Q: What does LAK on r²SCAN geometries give for Cl-substituted ZnTe (F-43m, Te-site dopant fraction 6.25%, dopant concentration 1.1×10²¹ cm⁻³) (periodic array of neutral dopants, at the undoped r2SCAN+rVV10 lattice, no spin-orbit coupling) (remark: not checked against measurements)?
A: The Fermi energy referenced to the CBM (RBA, dopant-free host, same electron density) is 0.572 eV and the density of states at the Fermi energy for a rigid-band model of the pristine host with equal electron density is 8.3e+21 per eV per cm³.

Q: What does HSE06 on r²SCAN geometries give for AlAs (F-43m) with Si on 1.56% of the Al sites (3.4×10²⁰ cm⁻³) (periodic array of neutral dopants, at the undoped r2SCAN lattice, no spin-orbit coupling) (remark: not checked against measurements)?
A: The EF − EC is 0.210 eV.

Task: estimate the LAK on r²SCAN+rVV10 geometries result for I-substituted 2H-MoTe2 (P63/mmc, 2.08% of Te replaced, N_I = 5.4×10²⁰ cm⁻³) (bulk layered crystal, periodic array of neutral dopants, at the undoped r2SCAN+rVV10 lattice, no spin-orbit coupling) (remark: not checked against measurements; the sampled k-points may miss some valleys).
Answer: height of the Fermi level above the conduction band bottom in the undoped crystal with the same free-electron density and a uniform neutralising background 0.126 eV

Task: estimate the HSE06 on r²SCAN geometries result for GaAlAs2 (space group P-4m2) in which Se replaces 3.12% of the As atoms (6.8×10²⁰ cm⁻³) (ordered alloy, periodic array of neutral dopants, at the undoped r2SCAN lattice, no spin-orbit coupling) (remark: not checked against measurements; the sampled k-points may miss some valleys).
Answer: height of the Fermi level above the conduction band bottom in the undoped crystal with the same free-electron density and a uniform neutralising background 0.395 eV

Q: What does LAK on r²SCAN geometries give for I-doped In2O3 (Ia-3, 4.8×10²⁰ cm⁻³, 1.04% of O sites substituted) (periodic array of neutral dopants, at the undoped r2SCAN lattice, no spin-orbit coupling) (remark: not checked against measurements)?
A: The Fermi energy referenced to the CBM (RBA, dopant-free host, same electron density) is 0.813 eV and the density of states at the Fermi energy for a rigid-band model of the pristine host with equal electron density is 1.1e+21 per eV per cm³.

Task: estimate the HSE06 on r²SCAN geometries result for MgZnO2 (Pmc21) with Cl on 6.25% of the O sites (2.6×10²¹ cm⁻³) (ordered alloy, periodic array of neutral dopants, site beside 2 Mg and 2 Zn, at the undoped r2SCAN lattice, site symmetry m, no spin-orbit coupling) (remark: not checked against measurements; another form is close in energy, and other methods may prefer it).
Answer: EF − EC 1.657 eV

Q: What does LAK on r²SCAN geometries give for Ge-doped BAs (F-43m, 5.7×10²⁰ cm⁻³, 1.56% of B sites substituted) (periodic array of neutral dopants, at the undoped r2SCAN lattice, no spin-orbit coupling) (remark: not checked against measurements)?
A: The Fermi energy referenced to the CBM (RBA, dopant-free host, same electron density) is 0.193 eV and the density of states at the Fermi energy for a rigid-band model of the pristine host with equal electron density is 4.7e+21 per eV per cm³.

Task: estimate the HSE06 on r²SCAN geometries result for heavily tellurium-doped InN (P63mc, 6.25% of the nitrogen replaced, 2.0×10²¹ dopant atoms/cm³) (periodic array of neutral dopants, at the undoped r2SCAN lattice, no spin-orbit coupling) (remark: not checked against measurements).
Answer: height of the Fermi level above the conduction band bottom in the undoped crystal with the same free-electron density and a uniform neutralising background 2.175 eV

Task: estimate the DFT-r2SCAN result for Te-doped In2O3 (Ia-3, 9.5×10²⁰ cm⁻³, 3.12% of In sites substituted) (periodic array of neutral dopants, site beside 6 O, at the undoped r2SCAN lattice, site symmetry 3, no spin-orbit coupling) (remark: not checked against measurements; another form is close in energy, and other methods may prefer it).
Answer: height of the Fermi level above the conduction band bottom in the undoped crystal with the same free-electron density and a uniform neutralising background 1.212 eV

Task: estimate the LAK on r²SCAN geometries result for substitutionally Ga-doped MgZnO2 (Pmc21, 12.5% of Mg sites, 2.6×10²¹ cm⁻³) (ordered alloy, periodic array of neutral dopants, at the undoped r2SCAN lattice, no spin-orbit coupling) (remark: not checked against measurements).
Answer: height of the Fermi level above the conduction band bottom in the undoped crystal with the same free-electron density and a uniform neutralising background 1.561 eV

Task: estimate the TASK on r²SCAN geometries result for anatase TiO2 (I41/amd) with Sb on 6.25% of the Ti sites (1.8×10²¹ cm⁻³) (periodic array of neutral dopants, at the undoped r2SCAN lattice, no spin-orbit coupling) (remark: not checked against measurements; the Fermi level is uncertain).
Answer: EF − EC 0.419 eV

Q: What does LAK on r²SCAN geometries give for crystalline InGaZnO4 (R3m) containing 4.9×10²⁰ cm⁻³ of substitutional W on 4% of the In positions (crystal with Ga and Zn in separate layers, periodic array of neutral dopants, at the undoped r2SCAN lattice, site symmetry 3m, no spin-orbit coupling) (remark: not checked against measurements; dopant states pin the Fermi level, so the carrier count is an estimate)?
A: The Fermi energy referenced to the CBM (RBA, dopant-free host, same electron density) is 0.588 eV and the density of states at the Fermi energy for a rigid-band model of the pristine host with equal electron density is 9.2e+20 per eV per cm³.

Task: estimate the LAK on r²SCAN geometries result for silicon-doped P6₃mc InN with 2.78% substitution on the indium sublattice (8.9×10²⁰ dopant atoms/cm³) (periodic array of neutral dopants, at the undoped r2SCAN lattice, no spin-orbit coupling) (remark: not checked against measurements).
Answer: Fermi energy referenced to the CBM (RBA, dopant-free host, same electron density) 1.516 eV and density of states at the Fermi energy for a rigid-band model of the pristine host with equal electron density 1.6e+21 per eV per cm³

Task: estimate the DFT-r2SCAN result for 4H-SiC (P63mc) with Bi on 1.56% of the C sites (7.6×10²⁰ cm⁻³) (periodic array of neutral dopants, site beside 4 Si (hexagonal), at the undoped r2SCAN lattice, site symmetry 3m, no spin-orbit coupling) (remark: not checked against measurements; another form is close in energy, and other methods may prefer it).
Answer: Fermi energy referenced to the CBM (RBA, dopant-free host, same electron density) 0.290 eV and density of states at the Fermi energy for a rigid-band model of the pristine host with equal electron density 5.7e+21 per eV per cm³

Q: What does TASK on r²SCAN geometries give for cubic SrTiO3 (Pm-3m) doped with H on 2.08% of the O sites (1.0×10²¹ cm⁻³) (periodic array of neutral dopants, at the undoped r2SCAN lattice, no spin-orbit coupling) (remark: not checked against measurements)?
A: The EF − EC is 0.135 eV.

Q: What does LAK on r²SCAN geometries give for Cl-doped ZnSe (F-43m, 3.4×10²⁰ cm⁻³, 1.56% of Se sites substituted) (periodic array of neutral dopants, at the undoped r2SCAN lattice, no spin-orbit coupling) (remark: not checked against measurements)?
A: The height of the Fermi level above the conduction band bottom in the undoped crystal with the same free-electron density and a uniform neutralising background is 0.803 eV.